Computed values

1. NaSrPaZrO₆ (P1̄, No. 2): DFT-HSE06 calculated smallest valence-to-conduction band separation at the same k-point 5.45 eV, calculated SOC-corrected band gap 5.09 eV
2. TiW₁₇S₃₆ (P6̄m2, No. 187): DFT-HSE06 (remark: without spin-orbit coupling) calculated energy gap 0.1 eV
3. vaterite-type lutetium borate (C2/c, No. 15), interstitial Li atom (Liᵢ): r²SCAN, against HSE06's band edges donor transition level below the conduction band minimum 0.89 eV, acceptor level position above Ev 6.68 eV, deepest defect level measured from the nearest band edge 0.89 eV
4. CaLaN₃ (P4/nmm, No. 129): DFT-r2SCAN formation energy from the elements -0.9 eV/atom
5. Y₁₂BiTa₃O₂₈(100) surface (P2, No. 3): DFT-r2SCAN surface energy 1.2 J m⁻²
6. CaRh₅P₃ (P4/nmm, No. 129): DFT-r2SCAN magnetic moment per atom 0.0 μB per atom
7. vanadium pentafluoride (Pnma, No. 62): DFT-HSE06 calculated energy gap 4.8 eV
8. Rb₂NaNbF₆ (P2₁/c, No. 14): DFT-HSE06 calculated smallest valence-to-conduction band separation at the same k-point 2.32 eV
9. Ta₂Co₃Ge (P6₃/mmc, No. 194): DFT-r2SCAN formation energy from the elements -0.2 eV/atom
10. MgBe₆N₄ (R3̄m, No. 166): DFT-r2SCAN calculated energy gap 0.0 eV
11. YSc₁₅SnSi₁₅O₅₆ (C2, No. 5): DFT-r2SCAN theoretical density 4.43 g/cm³, energy above the lowest-energy combination of other phases 84 meV per atom, E_coh 6.69 eV/atom
12. CuNb8Si2S16F6 (P-3m1): vdW-DF3-opt2 theoretical density 4.03 g/cm³, energy above the lowest-energy combination of other phases 36 meV per atom, DOS at the Fermi level 0.43 per eV per atom